MgCd2ZnS4 [P-42m, tetragonal] by GGA-PBEsol -> hole mass (harmonic mean over directions) 0.400 m_e, shear modulus (Hill average) 20.69 GPa, Young's modulus (Hill average) 56.04 GPa, elastic constant C11 80.84 GPa, elastic constant C12 55.96 GPa
Ge7C [Cm] by GGA-PBEsol (remark: without LO-TO splitting) -> highest zone-center phonon 547 cm⁻¹
AlB4N5 [R3m, rhombohedral] by HSE -> calculated band gap 4.23 eV
Pt7Ni2 [P-31m, trigonal], ε_biax = +2.4% in the (11-20) plane by HSE (remark: doubtful) -> volume 15.0 Å³ per atom
GeBi2Te4 [R-3m, rhombohedral], -3.6% [1-100] uniaxial strain by HSE -> calculated band gap 0.82 eV; vs observed: unstrained GeBi2Te4 (trigonal, R-3m): band gap 0.19 eV
CdHg4Zn3S8 [R3m, rhombohedral] by GGA-PBEsol -> volume 22.9 Å³ per atom
Cr2CoAl3 [P4/mmm] by r2SCAN+SOC (remark: not the ground state) -> magnetic moment 1.06 μB per atom
Sr2CaMgO4 [Cmmm, orthorhombic] by DFT-LDA -> hole mass (harmonic mean over directions) 0.996 m_e
Mg2Rh4AlSi [P4/mmm] by MACE-MPA-0 (machine-learned potential) -> shear modulus (Hill average) 87.28 GPa, Young's modulus (Hill average) 223.7 GPa, elastic constant C11 287.6 GPa, elastic constant C12 112.4 GPa, elastic constant C13 114.0 GPa, elastic constant C33 279.0 GPa
SnGe3S2Se2 [R3m, rhombohedral], 3 GPa by r²SCAN -> volume 21.7 Å³ per atom
NbRuIrCo [Pmmm, orthorhombic], 3 GPa by HSE -> density of states within about 0.2 eV of the Fermi level 0.461 states/eV per atom, mean Fermi velocity 6.014 10⁵ m/s
AgMg2AlSe4 [I-42m, tetragonal] by GGA-PBEsol -> shear modulus (Hill average) 16.18 GPa, Young's modulus (Hill average) 44.09 GPa, elastic constant C11 67.85 GPa, elastic constant C12 47.95 GPa, elastic constant C13 46.69 GPa
Sr2RuGa [R3m, rhombohedral], (0001) biaxial strain, ε∥ = +1.5%, ε⊥ = 0 by GGA-PBEsol -> lowest optical phonon at the zone centre (negative if imaginary) 73.40 cm⁻¹
c-Zr3N4 [I-43d], -2% biaxial strain in the (001) plane by PET-OMat-S (machine-learned potential) -> energy relative to the unstrained cell 12.15 meV/atom, mean in-plane stress, positive in tension -9.208 GPa
HfZrMo2N4 [P2/m, monoclinic] by GGA-PBEsol -> lowest optical phonon at the zone centre (negative if imaginary) 134.8 cm⁻¹
Zn2SnSiN4 [I-4, tetragonal], ε_biax = -2% in the (001) plane by r2SCAN+D3(BJ) (remark: without LO-TO splitting) -> highest zone-center phonon 822 cm⁻¹